First-principles data

CoRhNi4Zn2C2 [I4/mmm]
functional: PET-OMat-S (machine-learned potential)
average volume per atom: 11.0 Å³/atom

NiPd3InSb [P3m1]
functional: HSE06 hybrid DFT
density of states within about 0.2 eV of the Fermi energy: 0.346 states/eV per atom

C6H4ClN3 [P-1]
functional: PBEsol+D3(BJ)
remark: doubtful
electron effective mass m*: 4.02 m_e

Hf3VFe4 [P4/mmm]
functional: DFT (PBEsol)
lattice parameter a: 3.031 Å
lattice parameter c: 12.16 Å
D_calc: 12.04 g cm⁻³
average nearest-neighbour interatomic distance: 2.605 Å

YAu2Al2 [I4/mmm]
functional: DFT (PBEsol)
lowest zone-center optical phonon frequency (negative if imaginary): 70.34 1/cm

LiAgIn2Se4 [Fmm2]
functional: SevenNet-0 (machine-learned potential)
energy relative to the ordered I-4 structure: -0.049 meV per atom

BaYMn4P4 [P4/mmm], at 1.5 GPa
functional: HSE06 hybrid DFT
remark: doubtful
average volume per atom: 19.3 Å³/atom

ZrSnPtTe6 [Cm], cell parameters taken from TiSnPtTe6
functional: DFT (PBEsol)
calculated electronic band gap: 0.00 eV

Fe3Co4Pd [Pm]
functional: r2SCAN meta-GGA
calculated electronic band gap: 0.00 eV

Lu2BiO2 [I4/mmm]
functional: r2SCAN meta-GGA
formation energy per atom: -2.88 eV atom⁻¹

RhCo3 [P-6m2], +1% uniaxial strain along [0001], other dimensions held
functional: r²SCAN+rVV10
density of states within about 0.2 eV of the Fermi energy: 0.788 states/eV per atom
⟨v_F⟩: 3.865 10⁵ m/s
spin polarization near E_F: -60.99 %
maximum atom-resolved spin moment: 1.935 Bohr magnetons

Cu6SnO8 [Fm-3m]
functional: LDA (VWN)
density of states within about 0.4 eV of the Fermi energy: 0.445 states/eV per atom

Sc2In2N3F3 [C2]
functional: DFT (PBEsol)
calculated electronic band gap: 1.72 eV

Au6Cu2Zn [Fmmm]
functional: r²SCAN+rVV10
formation energy per atom: -0.09 eV atom⁻¹

rutile WO2 [P42/mnm]
functional: DFT (PBEsol)
elastic constant C33: 541.1 GPa
elastic constant C44: 154.3 GPa
VRH Poisson's ratio: 0.286

KTl3I4 [Cmmm]
functional: r2SCAN meta-GGA
bulk modulus K: 15 GPa

InGa4N2As3 [R3m]
functional: r2SCAN meta-GGA
average volume per atom: 19.0 Å³/atom

Y2Pd5Si2 [P4/mmm]
functional: r2SCAN meta-GGA
formation energy per atom: -0.99 eV atom⁻¹

VCo [Pm-3m]
functional: HSE06 hybrid DFT
calculated electronic band gap: 0.00 eV

Mo2CrN [P63/mmc]
functional: HSE06 hybrid DFT
density of states within about 0.2 eV of the Fermi energy: 0.287 states/eV per atom
spin polarization near E_F: 54.55 %
maximum atom-resolved spin moment: 3.387 Bohr magnetons

CoNi3Si8 [Cmmm], +0.75% equibiaxial strain in (010)
functional: r2SCAN meta-GGA
lattice parameter a: 7.615 Å
cell length b: 10.61 Å
lattice parameter c: 3.810 Å
D_calc: 4.961 g cm⁻³
average nearest-neighbour interatomic distance: 2.303 Å
minimum first-shell distance around Co: 2.290 Å

Li2YSbS4 [I-4m2]
functional: r2SCAN meta-GGA
n(193 nm): 1.980
extinction coefficient κ (λ = 193 nm): 1.414

Ru2Ni3PtAl6 [P4/mmm]
functional: DFT (PBEsol)
formation energy per atom: -0.72 eV atom⁻¹

UFeS3 [Cmcm], uniaxial strain ∥ [001]: +0.8%
functional: PBEsol+SOC
magnetic moment per atom: 0.35 μB per atom